Simulation summary

r2SCAN+rVV10 run on LiTl2TaTe4 in I-42m finished: calculated least direct gap = 1.46 eV
r²SCAN run on CaCdO2 in R-3m finished: density = 5.75 g/cm³, energy above competing phases = 1 meV/atom, cohesive energy = 4.46 eV/atom
a fit to the RPA's screening (on r2SCAN's bands) run on InHI2 in Immm finished: inverse range of the screening = 1.14 Å⁻¹
HSE06 run on InBF4 in Pbcn finished: calculated band gap = 5.32 eV
Boltzmann equation in r2SCAN run on ilmenite-type ZnSiO3 in R-3 finished: mean lattice thermal conductivity in r2SCAN at 300 K = 12.61 W/(m K)
r²SCAN run on Mg6V4As2O21 in C2/m finished: electronic permittivity = 3.65, lowest optical vibration = -84 cm⁻¹, highest vibration at Γ, with the longitudinal shift = 1070 cm⁻¹
DD-r2SCANH with spin-orbit coupling run on Ta3Pb2TlO10 in Pmm2 finished: excess of the least direct gap over the band gap by DD-r2SCANH = 0.63 eV
r²SCAN run on LaTlSe2 in R-3m finished: electronic permittivity = 6.90, lowest optical vibration at Γ = 40 cm⁻¹, top vibration frequency = 188 cm⁻¹